Simulation summary

crystal; space group; method; result
La8Sb3Te4S; R-3m; r2SCAN+rVV10; calculated fundamental gap including spin–orbit effects 0.00 eV
orthorhombic TlAg3S2; Pbcn; r²SCAN; "electron mass parallel to the a-axis 0.29 m_0; electron effective mass along b 0.30 m_0; electron effective mass along the c axis 0.52 m_0"
rhombohedral Tl3Cr2O8; R-3m; r2SCAN+rVV10 shifted to the HSE06 gap; "n(E ⊥ c) at 589 nm 2.70; refractive index along the c axis at 589 nm 2.43"
trigonal Mg2MnF6; P-31m; r2SCAN+U; "bulk modulus divided by modulus of rigidity 2.18; vl 6.62 km/s; shear wave velocity 3.53 km/s; average elastic wave velocity vm 3.95 km/s; θ_Debye 521 K; glass limit of κ_lat 1.5 W/(m K)"
monoclinic CrP2O7; P2_1/c; r2SCAN+U; volume magnetization μ0M 0.19 T
orthorhombic CsZnScTe2Se; Cmcm; r2SCAN+rVV10; CBM effective mass 0.73 m_0
monoclinic distrontium titanate; P2_1/c; r²SCAN; "electron effective mass in a direction tilted 17 degrees from the perpendicular to the ab plane 1.5 m_0; electron effective mass along b 1.7 m_0; effective electron mass at 17° to the a direction 2.3 m_0"
YTe2S; Cmcm; r2SCAN+rVV10; DOS at the Fermi level 0.15 per eV per atom
trigonal HfTiN; P3m1; r²SCAN; net spin magnetic moment including spin–orbit interaction 0.24 μB per formula unit
tetragonal VFe6Ge; P4/mmm; r²SCAN; "average V Bader charge 0.92 e; average Fe Bader charge -0.08 e; average Ge Bader charge -0.41 e"
tetragonal Sr2MnRh3Sn4; P-4m2; r²SCAN; "dNN(Rh–Sn) 2.66 Å; dNN(Mn–Sn) 2.71 Å; dNN(Sr–Sn) 3.45 Å"
tetragonal ScSnO2F; P4mm; r²SCAN; "average QTAIM atomic volume of Sc 8.9 Å3; average QTAIM atomic volume of Sn 21.8 Å3; average QTAIM atomic volume of O 14.3 Å3; average QTAIM atomic volume of F 14.3 Å3"